Computed values

transition-state theory on rev-vdW-DF2//r2SCAN+rVV10 (no better than guessing on published processes) run on bare Ru(0001) versus methylated amorphous SiO2 (a model of SiOCH), with 2.8 Si-CH3 and 1.4 OH per nm², initial uptake of RuO4 after the inhibitor CF3COOH (100 Pa; a layer with a one-molecule gap in each cell wherever it stays), precursor at 10 Pa (remark: this method missed its lab check on sticking probabilities; first steps on ideal surfaces, not a film's selectivity; one patch of a glass that a learned potential made; the slab may have a lower form; this approach missed its lab check on selectivity) finished: lg of the substrate-to-substrate uptake rate ratio, Ru(0001) divided by SiOCH, T = 150 °C = -1.9